With r2SCAN, we obtain for CaLaPd2Ga2 in P-3m1 an elastic stiffness constant C11 of 123 GPa, an elastic stiffness constant C12 of 90.1 GPa, an elastic stiffness constant C13 of 50.5 GPa, an elastic stiffness constant C33 of 54.6 GPa, an elastic stiffness constant C44 of 18.6 GPa and an elastic stiffness constant C14 of -4.4 GPa. Calculations on BaPd2Si2 in Cmcm with r2SCAN yield a volume per atom of 23 Å^3/atom.